Formula & Symmetry & System & Theory & Remark & Result \\
\hline
Ge2 O4 Sn1 Zn1 & Cm & - & LDA & doubtful: it includes the strain energy of another functional's geometry & enthalpy of formation -1.32 eV atom⁻¹ \\
Co1 Pt1 Si4 & P4/mmm & - & MACE-MPA-0 (machine-learned potential) & without LO-TO splitting & highest Γ-point phonon frequency 336 cm^-1 \\
Cd2 Se1 Te1 & R3m & (0001) plane strained biaxially by -2% & Stillinger-Weber (force field) & - & wavenumber of the lowest-lying optical phonon at the Brillouin zone centre (negative if imaginary) 62.75 cm^-1 \\
Al2 As1 Sb1 & P3m1 & - & MACE-MPA-0 (machine-learned potential) & - & V/N 26.4 Å³ per atom \\
C2 Ge1 Sn1 Ta2 & P3m1 & (0001) plane strained biaxially by +1% & LDA & - & D(E) averaged from about 0.2 eV below to about 0.2 eV above E$_F$ 0.577 states/eV per atom; strain-induced change in total energy 2.293 meV atom⁻¹; mean in-plane normal stress in the tension-positive convention 2.254 GPa \\
Ge1 O8 Zr3 & I4/mmm & - & r²SCAN & doubtful: it includes the strain energy of another functional's geometry & enthalpy of formation -2.96 eV atom⁻¹ \\
MoAl2 & Fm-3m & - & PET-OMat-S (machine-learned potential) & without LO-TO splitting & highest Γ-point phonon frequency 264 cm^-1 \\
Zr3TiO8 & Amm2 & - & HSE06 & - & calculated E$_g$^dir 4.456 eV \\
Ge6 O1 & P$\bar{3}$1m & - & r2SCAN+rVV10 & - & D(E) averaged from about 0.2 eV below to about 0.2 eV above E$_F$ 0.477 states/eV per atom \\
S8 Ti1 Zr3 & Amm2 & at p = 1.5 GPa & HSE06 & - & calculated band gap 1.30 eV \\
langasite-type Ba$_3$Ga$_3$Si$_2$TaO$_{14}$ & - & - & PBE & doubtful & harmonic average of the effective mass of holes over crystal directions 3.297 mₑ \\
germanium difluoride & P2$_1$2$_1$2$_1$ & (100) plane strained biaxially by -3% & rev-vdW-DF2 & - & calculated band gap 4.07 eV \\
Al3 Ru2 Ti3 & Pmm2 & - & PET-OMat-S (machine-learned potential) & - & G$_{Hill}$ 52.83 GPa; polycrystalline Young's modulus (Hill) 141.2 GPa; ν$_H$ 0.336; v$_L$ (polycrystal) 6.034 km s⁻¹; polycrystalline transverse sound velocity 3.000 km s⁻¹; θ$_D$ from the mean sound velocity 405.6 K \\
Ta3CN2 & Imm2 & +2% biaxial strain in the (001) plane & MACE-MPA-0 (machine-learned potential) & - & V/N 11.8 Å³ per atom \\
Sn3ZnS4 & P3m1 & - & r²SCAN & - & harmonic average of the effective mass of holes over crystal directions 0.481 mₑ \\
Mn7 Ni8 Sn1 & R$\bar{3}$m & - & PBE & - & enthalpy of formation -0.05 eV atom⁻¹ \\